RPBE//rev-vdW-DF2 run on CH2 on Rh(111) with 6.0 preadsorbed Cl atoms per nm², 1.01 nm² cell (remark: the same calculation in rev-vdW-DF2 missed its lab check on clean surfaces) finished: formation energy relative to CH4(g) and H2(g) = 1.58 eV, change in adsorption energy relative to the clean surface (positive = weaker binding) = 0.39 eV
PBEsol (partly with r2SCAN force constants) + T-matrix and Boltzmann transport run on zinc-blende InP [F-43m], As(In) defect, charge +1, 1 unpaired electron, no free-carrier scattering, 1e20 defects/cm³ (remark: the same calculation in r2SCAN missed its lab check on dopants that give free carriers; the defect's scattering is probably a little low; leaves out scattering by the defect's spin or reorientation; from a small supercell, whose images affect the defect strongly) finished: κL (300 K, boundary MFP 20 nm) = 3.45 W/m·K, κL (300 K, boundary MFP 100 nm) = 6.82 W/m·K, κL (300 K, boundary MFP 1000 nm) = 11.8 W/m·K
PBEsol on HSE06 geometries run on wurtzite GaN [P6_3mc], Ca(Ga)–Mn(Ga) complex, charge 0, spin 3/2, about Cs symmetry, nucleus: Ga with 4 N at 1.92 to 1.97 Å, 3.23 Å from the atom with the most spin, mean of 2 alike (remark: the isotropic part lacks core polarization) finished: Fermi contact term for ⁶⁹Ga = 35.3 MHz, anisotropic part (A∥ − a_iso)/2 of the ⁶⁹Ga hyperfine interaction = 2.61 MHz
PBEsol on HSE06 geometries run on wurtzite AlN [P63mc], Zn on Al's site next to Zn on Al's site, charge -1, spin 1/2, about Cs symmetry, nucleus: Zn with 4 N at 1.99 to 2.04 Å, part of the defect, 2.03 Å from the atom with the most spin (remark: the isotropic part lacks core polarization) finished: ⁶⁷Zn isotropic hyperfine interaction A_iso = -15.6 MHz, ⁶⁷Zn dipolar hyperfine coupling T (A∥ = a_iso + 2T) = 4.89 MHz
HSE06 hybrid DFT run on 3C-SiC [F-43m], Cr on Si's site, 3C polytype, charge +1, spin 1/2, about D2d symmetry, nucleus: Si with 4 C at 1.88 to 1.92 Å, 3.09 Å from the atom with the most spin, mean of 4 alike finished: Voronoi atomic spin population ρ = -0.003 electrons, l = 1 component of the spin population in the atom's PAW sphere = -0.002 electrons, d-projected spin magnetization within the atom's PAW sphere = -0.001 electrons
rev-vdW-DF2 run on the reaction SiH2I2* → SiHI2* + H* on Si-terminated TaSi2(10-12) precovered with 7.9 CH3O per nm², 1.53 nm² cell (remark: this method missed its lab check on clean surfaces' barriers; the layer has a lower arrangement that the search missed; the surface itself rearranges; counts from the reactant's rearranged layer; the top may be too high, as its layer is in a higher form than the reactant's; the search may have missed a lower arrangement of the layer; may include a further rebuilding of the surface) finished: transition-state energy referenced to the vapor-phase reactant = 1.09 eV
r2SCAN + harmonic transition-state theory run on an O vacancy near the interface of SiO2 on the polar faces of 4H-SiC (model 3), 1.9 Å into the amorphous SiO2 from interface 1, the Si face, (0001), of 4H-SiC against SiO2, total charge 0, reaction: Si-Si + H2 → Si-H + H-Si (remark: one path at one site in one model; the reactants have a lower arrangement; only H's modes are counted; no tunnelling; not checked against measurements) finished: hydrogen-to-deuterium isotope effect on the forward reaction rate at 125 °C = 1.8, hydrogen-to-deuterium isotope effect on the forward reaction rate at 400 °C = 1.9
HSE06 ΔSCF on r2SCAN geometries run on amorphous In2O3, O atom (of those within 4 Å) whose 1s level changes most at interstitial H (charge -1) (remark: not checked against measurements; a learned potential made the glass; without the cell's charged background, about 0.2 eV higher per unit of positive charge; some sites aren't minima in HSE06; some sites include a lasting rearrangement of the glass; most sites probably have a lower form) finished: mean O 1s core-level binding-energy shift over 28 sites (relative to the O mean in the defect-free film) = -0.32 eV, minimum ΔEB(O 1s) over 28 sites, referenced to the mean for O in the defect-free film = -0.88 eV, O 1s core-level shift (CLS) from the mean O 1s BE of the defect-free film, maximum across 28 sites = 0.35 eV, O 1s BE shift vs. the defect-free film's O mean (average of the 10 sites with 3 In as bonded neighbors) = -0.56 eV, O 1s BE shift vs. the defect-free film's O mean (average of the 18 sites with 4 In as bonded neighbors) = -0.19 eV